Task: estimate the rSCAN result for ZrTiVN₃ (zirconium titanium vanadium nitride) (P3̄m1) (P-3m1 order with 0% unlike pairs) (remark: doubtful: it includes the strain energy of another functional's geometry).
Answer: relative energy E_rel (reference: P3m1 ordering) 7.450 meV atom⁻¹